DFT results

* BaF6V2 [P-31m], neutral vacant F site, 27-atom supercell: HSE12 (remark: not the ground state) calculated widest gap near the Fermi level 2.617 eV, calculated gap between filled and empty levels 2.617 eV, net spin moment of the cell 19 μB, largest spin moment on one atom 2.507 μB
* Co3Pt5 [P4/mmm], Pd substitutional on Pt (site 3 of 3), 20% Pd-doped: HSE06 density of states within about 0.4 eV of the Fermi level 0.357 states/eV per atom, spin polarisation near the Fermi level -23.97 %, net spin moment of the cell 8.2 μB, largest spin moment on one atom 2.483 μB
* Rh6Al6Si2Ge [R-3]: r²SCAN volume 15.0 Å³ per atom
* TiMoAl6 [P4/mmm], neutral Al-on-Mo antisite, 32-atom cell: r2SCAN+SOC density of states within about 0.4 eV of the Fermi level 0.316 states/eV per atom